DFT results

Formula, System, Method, Remark, Indium 3d core-level binding energy minus its mean value in the film without defects [eV]
a-In-Zn-O (cation ratio In:Zn = 1:1), "In atom (with a share of the trapped electrons; neighbours O at 2.06, 2.15 and 2.17 Å; nearest metal In at 2.78 Å; 2.25 Å from the defect) at interstitial H (charge -1; as a hydroxyl; nearest metals In at 2.3 Å, In at 2.7 Å, Zn at 2.8 Å, In at 2.8 Å and Zn at 3.0 Å)", LAK ΔSCF on r²SCAN geometries, "not checked against measurements; a learned potential made the glass; it may ionize in a larger cell; metals trap two of the electrons, and in HSE06 such forms are almost never as stable as charge +1; includes a lasting rearrangement of the glass; without the cell's charged background, about 0.2 eV higher per unit of positive charge", -0.20
InGaZnO4 quenched into the amorphous state at 3 K ps⁻¹, "In atom (with a share of the trapped electrons; neighbours O at 2.09, 2.20, 2.37 and 2.59 Å; nearest metal Ga at 2.75 Å; 2.71 Å from the defect) at interstitial H (charge -1; as a hydroxyl; nearest metals Zn at 2.2 Å, In at 2.6 Å, Ga at 2.6 Å, In at 2.7 Å and In at 2.8 Å)", LAK ΔSCF on r²SCAN geometries, "not checked against measurements; a learned potential made the glass; metals trap two of the electrons, and in HSE06 such forms are almost never as stable as charge +1; includes a lasting rearrangement of the glass; without the cell's charged background, about 0.2 eV higher per unit of positive charge", -0.42